DFT results

monoclinic Ag2CdGeSe2S2 (C2) | HSE06 (remark: doubtful: it includes the strain energy of another functional's geometry) | energy of mixing from Ag2CdGeS4 and Ag2CdGeSe4 in the I-42m structure: 2.345 meV/atom